Calculated properties

RPBE//rev-vdW-DF2 predicts that the reaction TiF4* + SiCl3* → TiF3* + SiCl3F* on Si-terminated C49-TiSi2(021) (axes a < c < b) (remark: this method puts whole depositions too far uphill; the surface itself rearranges) has a reaction energy E_rxn, non-interacting separate adsorbates of 0.02 eV.
optB88-vdW//rev-vdW-DF2 predicts that the dissociation of adsorbed ZnF into adsorbed Zn and F on Ru(0001) (remark: this method puts whole depositions too far uphill) has a reaction energy E_rxn, non-interacting separate adsorbates of 0.12 eV.